Calculated properties

formula  symmetry  case  functional  remark  result
orthorhombic TiVGa5  Pmc21  +1% biaxial strain parallel to (010)  TPSS  -  electronic density of states near the Fermi level (within about 0.4 eV) 0.496 states/eV per atom
Ru2Ni2SiGe3  Pm  -  DFT-PBEsol  -  atomic volume 13.5 Å3/atom
titanium(IV) sulfide  -  two-dimensional structure  DFT-PBEsol  -  mean in-plane stiffness (2D Young's modulus) 81.07 N/m
rhombohedral Cd2LaSbO6  R-3  -  GW (G0W0@PBEsol)  -  theoretical Eg^dir 3.319 eV
L12 trinickel silicide  -  -  CHGNet 0.3.0 (machine-learned potential)  -  atomic volume 10.7 Å3/atom
tetragonal Ca4BiAs  I4mm  under 1 GPa  DFT-PBEsol  -  change in cell volume -2.554 %
tetragonal Fe5Co4Pt  P4/mmm  -  SevenNet-0 (machine-learned potential)  doubtful: it relaxed to a cell whose proportions differ from the given one's by over 8%  Voigt–Reuss–Hill shear modulus 46.79 GPa; modulus of elasticity (Hill average) 121.0 GPa; C11 130.8 GPa; C12 54.11 GPa; C13 98.67 GPa; C33 162.1 GPa
SiGe  P3m1  +1.5% biaxial strain in the (11-20) plane  DFT-PBEsol  -  εzz (z normal to the (11-20) plane) -0.676 %
orthorhombic Pt2NiAg2Cu7  Pmmm  -3.6% biaxial strain parallel to (001)  SevenNet-0 (machine-learned potential)  -  energy difference ΔE with respect to the unstrained lattice 17.89 meV per atom; mean in-plane normal stress in the tension-positive convention -6.564 GPa
tetragonal MgLa2O4  I4/mmm  +2.4% strain along [110], no Poisson relaxation  DFT (LDA)  doubtful  directionally averaged hole effective mass (harmonic mean) 1.813 mₑ
monoclinic CoNi3Ge2Si2  Pm  +2.25% biaxial strain parallel to (001)  PET-OMat-S (machine-learned potential)  -  atomic volume 13.0 Å3/atom
hexagonal ordered Ge1.5Si1.5N4  P-6  +3% strain along [0001], no Poisson relaxation  LAK  -  theoretical Eg^dir 3.902 eV
orthorhombic CuInSSe  Pmm2  -  rSCAN  doubtful: it includes the strain energy of another functional's geometry  E_f -0.60 eV per atom
rhombohedral CdScInO4  R3m  +3% strain along [0001], no Poisson relaxation  SevenNet-0 (machine-learned potential)  -  energy difference ΔE with respect to the unstrained lattice 7.793 meV per atom; stress along the uniaxial loading direction (positive for tension) 5.696 GPa
orthorhombic BaCaSn2O6  Amm2  -  DFT-PBEsol  doubtful  directionally averaged hole effective mass (harmonic mean) 1.361 mₑ
cubic RuSi2  Fm-3m  keeping the CoSi2 lattice  DFT-PBE  -  min. optical phonon freq. at Γ (imag. as negative) 374.3 1/cm